First-principles data

When BaCuGe [P-6m2] is calculated with DFT-r2SCAN, the net magnetization is 0.00 Bohr magnetons per atom.

When LuNi2Si2 [I4/mmm] is calculated with r2SCAN, from the optical spectrum, the intraband plasma frequency is 5.22 eV.